Calculations on PdV2SrSe8 (space group P-3) with DFT-HSE06 yield a computed energy band gap of 0.78 eV.
With rVV10, we obtain for AlScSi (space group I4/mmm) (at the lattice parameters of ScAlGe) a computed energy band gap of 0.00 eV.
With r2SCAN+rVV10, we obtain for Y2AsN (space group P4/mmm) a computed energy band gap of 0.00 eV.
With AM05, we obtain for ordered Ba2ZnSb0.5As0.5Bi (space group Cm) (at the lattice parameters of Sr4Zn2SbAsBi2) a computed energy band gap of 0.00 eV.